Computed values

PBE run on Ge finished: density of states within about 0.4 eV of the Fermi level = 0.047 states/eV per atom